| Crystal | System | Method | Remark | Calculated largest eigenvalue gap in the neighborhood of the Fermi level [eV] |
|---|---|---|---|---|
| ZnMoF<sub>6</sub> | substitutional Fe impurity at the Mo site in a sheet, 1 in 4 | HSE06 hybrid DFT | doubtful | 1.276 |